According to r2SCAN meta-GGA, nitrogen incorporated on the oxygen sublattice next to niobium incorporated on the tin sublattice in rutile SnO₂ (P4₂/mnm, #136) (charge 0, Cs symmetry, atom: the defect's N, with 1 Nb and 2 Sn as neighbours) has a highest local vibrational mode (LVM) frequency with only this atom allowed to move of 828 cm-1, an Einstein-oscillator wavenumber ν̃_E for one atom vibrating along its second-stiffest axis in an otherwise rigid lattice of 570 cm-1 and a lowest principal Einstein frequency of the atom with the rest of the lattice held fixed of 353 cm-1. According to r2SCAN meta-GGA, phosphorus incorporated on the silicon sublattice next to interstitial hydrogen in β-SiC (3C polytype, charge 0, C3v symmetry, atom: the defect's H, with 1 P, 3 Si and 3 C as neighbours) (remark: the defect has a further local mode, which wasn't calculated) has a highest local vibrational mode (LVM) frequency with only this atom allowed to move of 1427 cm-1, an Einstein-oscillator wavenumber ν̃_E for one atom vibrating along its second-stiffest axis in an otherwise rigid lattice of 1420 cm-1 and a lowest principal Einstein frequency of the atom with the rest of the lattice held fixed of 1337 cm-1. According to r2SCAN meta-GGA, nitrogen incorporated on the oxygen sublattice next to the oxygen vacancy in cubic Sc₂O₃ (charge -1, C1 symmetry, atom: the defect's N, with 4 Sc as neighbours) has a highest local vibrational mode (LVM) frequency with only this atom allowed to move of 642 cm-1, an Einstein-oscillator wavenumber ν̃_E for one atom vibrating along its second-stiffest axis in an otherwise rigid lattice of 529 cm-1 and a lowest principal Einstein frequency of the atom with the rest of the lattice held fixed of 482 cm-1. According to DFT (PBEsol), oxygen incorporated on the nitrogen sublattice next to oxygen incorporated on the nitrogen sublattice in h-BN (P6₃/mmc, #194) (at the measured lattice, charge -1, C1 symmetry, atom: the defect's O with the shorter distance to its nearest B, with 2 B as neighbours) has a highest local vibrational mode (LVM) frequency with only this atom allowed to move of 950 cm-1. At the HSE06 at r2SCAN's lattice level, S on Si's site in zinc-blende SiGe (F-43m) (an ordered alloy, charge +1, Td symmetry, atom: the defect's S, with 4 Ge as neighbours) (remark: the cell may be too small) shows an ωE (stiffest axis, all other atoms clamped, 64-site cell, 1 k-point) of 216 cm-1. At the RPBE at r2SCAN's lattice level, Be on Al's site next to a vacancy of N in wurtzite AlN (P63mc) (charge 0, Cs symmetry, atom: the defect's Be, with 3 N as neighbours) shows a highest local vibrational mode (LVM) frequency with only this atom allowed to move of 678 cm-1. According to RPBE at r2SCAN's lattice, Al on Si's site next to Al on Si's site in HfSiO4 (I41/amd) (charge 0, C1 symmetry, atom: the defect's Al, with 4 O as neighbours) has a highest local vibrational mode (LVM) frequency with only this atom allowed to move of 693 cm-1. According to r2SCAN meta-GGA, chlorine incorporated on the tellurium sublattice next to sodium incorporated on the cadmium sublattice in CdTe (charge 0, C3v symmetry, atom: the defect's Na, with 1 Cl and 3 Te as neighbours) (remark: the cell may be too small) has a highest local vibrational mode (LVM) frequency with only this atom allowed to move of 185 cm-1, an Einstein-oscillator wavenumber ν̃_E for one atom vibrating along its second-stiffest axis in an otherwise rigid lattice of 146 cm-1 and a lowest principal Einstein frequency of the atom with the rest of the lattice held fixed of 145 cm-1. According to r2SCAN meta-GGA, interstitial Al in alpha-Al2O3 (R-3c) (charge +1, C3 symmetry, atom: the defect's Al, with 6 O and 2 Al as neighbours) has a highest local vibrational mode (LVM) frequency with only this atom allowed to move of 598 cm-1, an Einstein-oscillator wavenumber ν̃_E for one atom vibrating along its second-stiffest axis in an otherwise rigid lattice of 316 cm-1 and a lowest principal Einstein frequency of the atom with the rest of the lattice held fixed of 315 cm-1. According to r2SCAN meta-GGA, boron incorporated on the silicon sublattice next to phosphorus incorporated on the silicon sublattice in Si₂N₂O (Cmc2₁, #36) (charge 0, C1 symmetry, atom: the defect's B, with 3 N as neighbours) has a highest local vibrational mode (LVM) frequency with only this atom allowed to move of 965 cm-1, an Einstein-oscillator wavenumber ν̃_E for one atom vibrating along its second-stiffest axis in an otherwise rigid lattice of 955 cm-1 and a lowest principal Einstein frequency of the atom with the rest of the lattice held fixed of 517 cm-1. According to r2SCAN meta-GGA, substitutional nitrogen next to interstitial oxygen in Ge (at the measured lattice, charge +1, Cs symmetry, atom: the defect's N, with 4 Ge as neighbours) has a highest local vibrational mode (LVM) frequency with only this atom allowed to move of 507 cm-1, an Einstein-oscillator wavenumber ν̃_E for one atom vibrating along its second-stiffest axis in an otherwise rigid lattice of 388 cm-1 and a lowest principal Einstein frequency of the atom with the rest of the lattice held fixed of 348 cm-1. At the r2SCAN meta-GGA level, interstitial nitrogen in cubic diamond (C) (charge -1, C2v symmetry, atom: the defect's N, with 3 C as neighbours) shows a highest local vibrational mode (LVM) frequency with only this atom allowed to move of 1398 cm-1, an Einstein-oscillator wavenumber ν̃_E for one atom vibrating along its second-stiffest axis in an otherwise rigid lattice of 1198 cm-1 and a lowest principal Einstein frequency of the atom with the rest of the lattice held fixed of 484 cm-1. According to PBEsol at r2SCAN's lattice, a gallium-on-arsenic antisite defect next to sulfur incorporated on the arsenic sublattice in GaAs (charge -1, Cs symmetry, atom: the defect's S, with 4 Ga as neighbours) has an ωE (stiffest axis, all other atoms clamped, 64-site cell, 1 k-point) of 246 cm-1. At the r2SCAN meta-GGA level, nitrogen incorporated on the oxygen sublattice next to nitrogen incorporated on the oxygen sublattice in bixbyite In₂O₃ (Ia-3, #206) (charge +3, C2 symmetry, atom: the other of the defect's two N, with 1 N and 3 In as neighbours) shows a highest local vibrational mode (LVM) frequency with only this atom allowed to move of 1297 cm-1, an Einstein-oscillator wavenumber ν̃_E for one atom vibrating along its second-stiffest axis in an otherwise rigid lattice of 337 cm-1 and a lowest principal Einstein frequency of the atom with the rest of the lattice held fixed of 247 cm-1. At the r2SCAN meta-GGA level, nitrogen incorporated on the oxygen sublattice next to zinc incorporated on the gallium sublattice in beta-Ga₂O₃ (charge +3, at a 4-fold site of Ga and a 3-fold site of O, C1 but nearly Cs symmetry, atom: the defect's N, with 2 O as neighbours) shows a highest local vibrational mode (LVM) frequency with only this atom allowed to move of 837 cm-1, an Einstein-oscillator wavenumber ν̃_E for one atom vibrating along its second-stiffest axis in an otherwise rigid lattice of 641 cm-1 and a lowest principal Einstein frequency of the atom with the rest of the lattice held fixed of 371 cm-1. At the r2SCAN meta-GGA level, niobium incorporated on the hafnium sublattice next to silicon incorporated on the hafnium sublattice in baddeleyite-type HfO₂ (charge 0, C1 symmetry, atom: the defect's Si, with 4 O as neighbours) shows a highest local vibrational mode (LVM) frequency with only this atom allowed to move of 625 cm-1, an Einstein-oscillator wavenumber ν̃_E for one atom vibrating along its second-stiffest axis in an otherwise rigid lattice of 600 cm-1 and a lowest principal Einstein frequency of the atom with the rest of the lattice held fixed of 508 cm-1.